DFT results

* the gas-phase reaction AlCl2(NHEt) → AlCl2(NH2) + C2H4: ωB97M-V//PBE0-D3(BJ) (remark: not checked against measurements) ΔH_rxn at 298 K 63.3 kJ/mol, Gibbs free energy of reaction at 298 K and 1 bar 19 kJ/mol, Gibbs free energy of reaction at 500 K and 1 bar -14 kJ/mol, Gibbs free energy of reaction at 700 K and 1 bar -47 kJ/mol
* gas-phase reaction SiF3CH3 → SiF2CH2 + HF: CCSD(T)//PBE0-D3(BJ) (remark: not checked against measurements) ΔrH(298 K) 431.9 kJ/mol
* the gas-phase reaction NH2CH2CH2NH2 → 2 CH2NH2: optB88-vdW//PBE0-D3(BJ) (remark: not checked against measurements) ΔrH(298 K) 286.7 kJ/mol
* gas-phase reaction IrO3 → IrO2 + O: ωB97M-V//PBE0-D3(BJ) (remark: not checked against measurements; spin-contaminated) ΔrH(298 K) 387.3 kJ/mol
* homogeneous gas-phase protolytic reaction between SiHCl3 and HI producing SiHCl2I and HCl: PW6B95-D3(BJ)//ωB97X-D3(BJ) ΔrH(298 K) 17.9 kJ/mol
* gas-phase reaction AlH2(dmap) → AlH(CH3N(CH2)CH2CH(CH3)O) + H2, dmap: 1-dimethylamino-2-propoxide: ωB97M(2)//PBE0-D3(BJ) (remark: the same calculation in ωB97M-V missed its lab check) ΔrH(298 K) 120.7 kJ/mol
* the gas-phase reaction Hf(CH3)2Cp2 + Si(OH)(OSiH3)3 → Hf(OSi(OSiH3)3)(CH3)Cp2 + CH4, second reactant: a molecular model of a lone silanol; surface modeled: silica: ωB97M-V//ωB97X-D3(BJ) (remark: not checked against measurements) ΔrH(298 K) -210.0 kJ/mol, ΔG_rxn (100 °C, 1 bar) -178.2 kJ/mol, ΔG_rxn (200 °C, 1 bar) -168.8 kJ/mol, ΔG_rxn (300 °C, 1 bar) -159.1 kJ/mol, ΔG_rxn (400 °C, 1 bar) -149.2 kJ/mol
* exchange reaction WOCl4(g) + Al(CH3)3(g) → WO(CH3)Cl3(g) + Al(CH3)2Cl(g): r2SCAN-D4//ωB97X-D3(BJ) (remark: not checked against measurements) ΔrH(298 K) -64.6 kJ/mol
* gas-phase oxidative addition Ir(EtCp) + CH3OH → IrH(CH3O)(EtCp): r2SCAN-D4//ωB97X-D3(BJ) (remark: the same calculation in ωB97M-V missed its lab check on transition metals' reaction enthalpies; strong spin-orbit coupling is left out) ΔrH(298 K) -288.1 kJ/mol
* the gas-phase ligand exchange TaF5 + TiCl4 → TaClF4 + TiCl3F: PW6B95-D3(BJ)//ωB97X-D3(BJ) (remark: not checked against measurements) ΔrH(298 K) 7.1 kJ/mol
* the gas-phase oxidative addition Ru(acac)2(CO) + SiH4 → RuH(SiH3)(acac)2(CO), acac: acetylacetonate: r2SCAN-D4//ωB97X-D3(BJ) (remark: the same calculation in ωB97M-V missed its lab check on transition metals' reaction enthalpies; a species has a lower, rearranged form) ΔrH(298 K) -21.9 kJ/mol
* formation of Al(CH2)(CH3)Cl and H2 from Al(CH3)2Cl and a free H atom via gas-phase abstraction: ωB97M-V//ωB97X-D3(BJ) ΔrH(298 K) -17.3 kJ/mol, ΔG_rxn (100 °C, 1 bar) -23.4 kJ/mol, ΔG_rxn (200 °C, 1 bar) -25.7 kJ/mol, ΔG_rxn (300 °C, 1 bar) -28.1 kJ/mol, ΔG_rxn (400 °C, 1 bar) -30.7 kJ/mol